Calculated properties

We ran G0W0@ωB97X-D3(BJ)//ωB97X-D3(BJ) on gaseous GeCl2(OH)2 (name: dichlorodihydroxygermane) and found that its binding energy of occupied level 1 (counted from the highest, with levels of like energy grouped) is 12.1 eV, its binding energy of occupied level 2 (counted from the highest, with levels of like energy grouped) is 12.4 eV, its binding energy of occupied level 3 (counted from the highest, with levels of like energy grouped) is 12.7 eV, its binding energy of occupied level 4 (counted from the highest, with levels of like energy grouped) is 12.7 eV, its binding energy of occupied level 5 (counted from the highest, with levels of like energy grouped) is 13.1 eV and its binding energy of occupied level 6 (counted from the highest, with levels of like energy grouped) is 13.8 eV. When a nitrogen dopant on an oxygen site in bixbyite indium(III) oxide in Ia-3 (M_tot = 1 μ_B at q = +2, M_tot = 0 μ_B at q = +1) is calculated with DFT-r2SCAN (remark: one charge is never the lowest (negative U); the host also self-traps holes; such barriers missed their lab check, and real ones can be far lower), the classical capture barrier from the configuration-coordinate curves (hole capture at charge +1) is 0.02 eV and the Marcus capture barrier (hole capture at charge +1) is 0.02 eV. When the complex formed by a hafnium dopant on an aluminum site and a lanthanum dopant on an aluminum site in sapphire (aluminum oxide) (charge +2, spin 1/2, about C1 symmetry, nucleus: Al with 6 O at 1.78 to 2.03 Å, 1.97 Å from the atom with the most spin) is calculated with r2SCAN on HSE06 geometries (remark: the isotropic part lacks core polarization), the isotropic ²⁷Al hyperfine coupling a is -11.9 MHz and the axial ²⁷Al hyperfine coupling b (A∥ = a + 2b) is 0.62 MHz. When the complex formed by a boron dopant on a carbon site and a phosphorus dopant on a carbon site in 4H-silicon carbide (4H polytype, charge +1, spin 1/2, on the quasi-cubic site of C and the quasi-cubic site of C, about C1 symmetry, nucleus: Si with 3 C at 1.87 to 1.88 Å and 1 B at 2.01 Å, 2.01 Å from the atom with the most spin) is calculated with DD-PBE0 on HSE06 geometries, the net spin on the atom (in its Voronoi cell) is 0.103 electrons. We ran DFT-r2SCAN on the complex formed by a beryllium dopant on an indium site and an oxygen dopant on a phosphorus site in ZB indium(III) phosphide (charge 0, C3v symmetry, atom: the defect's O, with 3 In as neighbours) and found that its single-atom (Einstein) wavenumber (stiffest axis, with all other atoms held) is 399 cm-1, its single-atom (Einstein) wavenumber (middle axis, with all other atoms held) is 399 cm-1 and its single-atom (Einstein) wavenumber (softest axis, with all other atoms held) is 219 cm-1. We ran PBEsol ΔSCF on r2SCAN+rVV10 geometries on an O atom (bonded to C, and to Ti of the surface) of intact adsorbed COS on bare (001) surface of C54-TiSi2 (areal coverage of 0.64 per square nanometer) (remark: not checked against measurements; the thin slab distorts; the surface is metastable, as it has a lower form; partly dissociated, with a bond stretched by over 18%) and found that its core-level O 1s binding-energy shift (relative to O bonded to C in gaseous COS, after adding the adsorbate-free surface's work function) is -5.57 eV. We ran r2SCAN+rVV10 on an N atom (bonded to C and W) of intact adsorbed W(NtBu)2(NMe2)2 on bare cubic TaN(100), distorted (coverage 0.65 per nm²) (remark: the thin slab distorts; the surface is metastable, as it has a lower form; at best metastable, as a reacted form is lower; a bond of the surface opens) and found that its bond length N-C is 1.44 Å, its bond length N-W is 1.79 Å and its height above the adsorbate-free surface's top heavy atom is 3.7 Å. We ran ωB97M-V/SMD//B3LYP-D4 on the intermediate in the aqueous cleavage of the Ge-O bond of Ge(GeH3)(OH)2-OGeH3 (a cluster model of germanium's native oxide) by OH⁻ (3 further explicit waters, etchant at 1 mol/L, associative path; at this point: adduct) and found that its Ge-O Wiberg bond order (bond to the leaving group) is 0.49, its intrinsic atomic orbital charge on the central Ge is 1.34 e and its intrinsic atomic orbital charge on the leaving O is -0.92 e. We ran harmonic transition-state theory on r2SCAN+rVV10//rev-vdW-DF2 on MoI2_ads → MoI_ads + I_ads on silicon-terminated Mo5Si3(110) (remark: the same calculation in rev-vdW-DF2 missed its lab check on barriers; the barrier may be too low, as DFT didn't follow the whole path) and found that its log10 of the forward rate constant in s⁻¹ (200 °C) is -4.1, its log10 of the forward rate constant in s⁻¹ (300 °C) is -1.2, its log10 of the forward rate constant in s⁻¹ (400 °C) is 0.9 and its log10 of the backward rate constant in s⁻¹ (300 °C, per site at unit coverages) is 4.2. We ran DFT-HSE06 on C on Si's site near the interface of SiO2 on Si3N4 (1.8 Å into the amorphous SiO2 from interface 2, at a site bonded to 1 N + 3 O, Fermi level at the VBM of amorphous Si3N4, against graphite and Si) (remark: one site in one model; includes a wider rearrangement of the stack; its depth differs with its charge; not checked against measurements) and found that its formation energy (charge -1) is 9.46 eV and its formation energy (charge -2) is 12.32 eV. We ran r2SCAN+rVV10 on a single Na atom on free-standing graphene with a V_C monovacancy, 2% biaxial tensile strain (remark: this method missed its lab check) and found that its energy relative to an adatom on the pristine sheet (at its deepest site) is -1.14 eV. When the complex formed by a niobium dopant on a zirconium site and an yttrium dopant on a zirconium site in m-zirconium dioxide (charge -1, spin 1/2, about C1 symmetry, nucleus: O with 3 Zr at 2.12 to 2.29 Å and 1 Nb at 2.20 Å, 2.2 Å from the atom with the most spin) is calculated with PBEsol on HSE06 geometries (remark: the sign means little, as η is near 1), the quadrupole coupling eQVzz/h of ¹⁷O is -1.21 MHz. When an O atom (bonded to 1 In and 3 Zn; 2.90 Å from the defect) at interstitial H (charge -1; as H on metal; nearest metals Zn at 1.6 Å, Zn at 1.7 Å, Zn at 2.4 Å, Zn at 2.5 Å and In at 3.1 Å) in indium zinc oxide (amorphous, 1 In per 5 Zn) is calculated with LAK on r2SCAN geometries (remark: such values missed their lab check; a learned potential made the glass; usually not the lowest form at this charge), the quadrupole coupling C_Q of ¹⁷O is -2.03 MHz. We ran r2SCAN+rVV10 on polar orthorhombic (Pca21) ZrO2 with Mg on 6.25% of the cation sites and W on 6.25% of the cation sites (stress-free, one quasi-random Zr28Mg2W2O64 cell, uniform polarization reversal with oxygen crossing the cation planes, through Pbcm) and found that its volume per cation site (at the transition state) is 32.78 Å³ and its calculated band gap (at the transition state) is 2.9 eV. We ran r2SCAN+rVV10 on an unbroken Si-O bond near the Al2O3-on-4H-SiC(0001) interface (0.0 Å into the amorphous Al2O3 from interface 1, the Si face, (0001), of 4H-SiC against Al2O3, total charge 0, reaction: Si-O + H2 → Si-H + H-O) (remark: one path at one site in one model; not checked against measurements) and found that its energy of the initial state relative to the neutral site alone and H2 in the gas is 0.48 eV, its energy of the transition state relative to the neutral site alone and H2 in the gas is 2.91 eV and its energy of the final state relative to the neutral site alone and H2 in the gas is 1.75 eV. When the transition state of the gas-phase ligand metathesis of IrH3F3 with SiH4 yielding IrH4F2 and SiH3F (quartet path, step 1 of 2) is calculated with ωB97X-D3(BJ), the magnitude of the imaginary frequency is 92 cm-1, the F-Si distance (additional bond between the two reactants) is 2.18 Å, the F-Si Mayer bond order (additional bond between the two reactants) is 0.31, the total Hirshfeld charge on the first reactant's atoms is -0.12 e and the net spin population on the first reactant's atoms is 2.04.